We ran HSE06 on RbGeOF (Pna21) and found that its formation enthalpy is -2.0 eV per atom.
When WFe7Sr12O28 (P4mm) is calculated with r2SCAN+U, the formation enthalpy is -2.5 eV per atom.